Compound	Case	Theory	Remark	E_ads before reaction (negative = bound) [eV]	Reaction energy ΔEr from the isolated reactants to the product [eV]
Si(100)-(2×1) surface with every surface dimer terminated by one H per atom	etch step H2O2(g) → H2O (near the surface, with no covalent bond to it) + O (on the site's own Si and its neighbour Si), with the surface's Si-Si (the named bond) parted (the first reaction of H2O2 near the Si-Si dimer bond of (*Ge)(*Si)(*SiH)SiH; Ge in place of one of the site's Si neighbours), 1.18 nm² cell	RPBE//r²SCAN+rVV10	not checked against measurements	0.09	-4.53